Calculations on chalcopyrite AgGaTe2(110) on top of cubic PbSe(110) with r²SCAN+rVV10 yield a work of separation (WoS) of 0.733 J m-2, a shortest interatomic distance across the interface of 2.42 Å and an interfacial dipole of 0.559 eV.
With HSE06+SOC, we obtain for the Ge/Mg0.375Cd0.625S interface grown on ZnSe0.75Te0.25(110) a valence-band edge of Ge above that of Mg0.375Cd0.625S of 2.40 eV, a calculated Eg(Ge) of 0.352 eV and a calculated Eg(Cd0.625Mg0.375S) of 2.85 eV.
Calculations on hexagonal Pt2Si3(10-10) on top of fcc Al(100) with r²SCAN+rVV10 yield a work of separation (WoS) of 1.86 J m-2, a shortest interatomic distance across the interface of 2.45 Å and a Φ(Pt2Si3) − Φ(Al) of 0.703 eV.
With r²SCAN+rVV10, we obtain for PbFCl-type LaSF(001) on top of rhombohedral KLaS2(10-14) a work of separation (WoS) of 0.357 J m-2, a shortest interatomic distance across the interface of 3.06 Å and an interfacial dipole of 0.686 eV.